Simulation summary

Compound & Symmetry & Theory & Formation enthalpy [eV/atom] \\
\hline
hexagonal MgK$_2$Si & P6$_3$/mmc, hexagonal & DFT (r2SCAN) & 0.0 \\
Cs3Na9(BO3)4 & P1 & DFT (r2SCAN) & -2.1 \\
triclinic Bi$_4$Sr$_3$O$_9$ & P1, triclinic & r²SCAN+rVV10 & -2.0 \\
Nb2NSe2 & P63mc & r²SCAN+rVV10 & -1.1 \\
tetragonal TiMn$_2$N$_3$ & I4/mmm, tetragonal & DFT (r2SCAN) & -1.0 \\
orthorhombic WSb$_2$O$_8$ & Cmcm, orthorhombic & r²SCAN+rVV10 & -1.7 \\
BaAc9Ge2Se8 & P4/nmm & DFT (r2SCAN) & -2.0 \\
orthorhombic Nb$_2$SrO$_4$ & Pnma, orthorhombic & DFT (r2SCAN) & -2.6 \\
rhombohedral Be$_2$Zr$_2$C$_3$ & R$\bar{3}$m, rhombohedral & DFT (r2SCAN) & -0.6 \\
trigonal GaMgCaSiAs & P3m1, trigonal & DFT (r2SCAN) & -0.7 \\
tetragonal Mg$_7$PbAg$_{16}$Ge$_8$Se$_{32}$ & P$\bar{4}$, tetragonal & hybrid DFT (HSE06) & -0.5 \\
tetragonal MoZr$_2$MgN$_4$ & I$\bar{4}$m2, tetragonal & DFT-PBEsol & -1.3 \\
triclinic V$_2$PtO$_6$ & P$\bar{1}$, triclinic & DFT (r2SCAN) & -2.0 \\
tetragonal Sn$_2$ZnHgP$_4$ & I$\bar{4}$2m, tetragonal & hybrid DFT (HSE06) & -0.1 \\
triclinic PbBi$_3$Ge$_5$O$_{18}$As & P1, triclinic & r²SCANh & -1.6 \\
orthorhombic CdHgPd$_4$Y & Cmmm, orthorhombic & DFT (LDA) & -0.6 \\